First-principles data

At the r²SCAN level, the (100) surface of Ga2AlN3 (space group Imm2) (ending in Ga2AlN3 over Ga2AlN3, from the bulk band edges) shows an electron affinity of 3.19 eV.
According to r2SCAN+rVV10 with HSE06 band edges, an antimony-site vacancy in ordered Ga$_{0.75}$Al$_{0.25}$Sb (space group P$\bar{4}$3m) (remark: further charges may be stable) has a transition level above valence band (+1/-1) of 0.27 eV, a transition level below conduction band (+1/-1) of 0.80 eV, a transition level above valence band (-1/-3) of 0.60 eV and a transition level below conduction band (-1/-3) of 0.46 eV.